DFT results

| crystal | symmetry | system | theory | remark | result |
|---|---|---|---|---|---|
| AuRbTe | P63/mmc, #194 | (11-20) face, slab thickness = 7.0 Å | PBEsol | - | ionization potential (IP) 4.28 eV |
| H-type lanthanum disilicate | - | Lu_La (site 1 of 4), 1 in every 8 substituted | MACE-MPA-0 (machine-learned potential) | - | ΔE_sub 0.58 eV |
| Nb2AsP | C2, #5 | Mo_Nb (site 5 of 5), 1 in every 16 substituted | HSE06 | doubtful: it includes the strain energy of another functional's geometry | ΔE_sub 1.20 eV |
| Cu4Pd5 | I4/mmm, #139 | O_i⁰, 27-atom cell, Cu-rich growth conditions | r2SCAN | doubtful | ΔE_f 0.09 eV |
| SnNiPdTi | F-43m, #216 | - | PBEsol | without LO-TO splitting | ω_max(Γ) 194 cm^-1 |
| Sc3As2S | C2/m, #12 | - | r²SCAN+SOC | - | mean atomic volume 19.6 Å³ per atom |
| Al6PAs5 | C222, #21 | V_As⁰ (site 3 of 3), supercell of 48 atoms | TASK | - | total magnetization of the cell 0.989 μB; maximum site-projected spin moment 0.053 μB |
| Ga2AgRh2 | P4/mbm, #127 | (1 0 0) face, slab thickness = 10.6 Å | r2SCAN | - | specific surface energy 1.77 J/m² |
| In2BaTe4 | I422, #97 | Te_In⁰, supercell of 28 atoms | r²SCAN+D3(BJ)-ATM | - | total magnetization of the cell 1 μB; maximum site-projected spin moment 0.287 μB |
| AlGaNAs | P2221, #17 | V_As⁰, supercell of 32 atoms | rMS-RPBEl | - | N(E) within ~0.4 eV of E_F 0.138 states/eV per atom |
| Co2MnTa | Fm-3m, #225 | V_Mn⁰, relative to the pure elements, supercell of 32 atoms | r2SCAN | - | ΔE_f 3.44 eV |
| Sc5Si2Te | Fmmm, #69 | - | SCAN | - | N(E) within ~0.4 eV of E_F 1.126 states/eV per atom |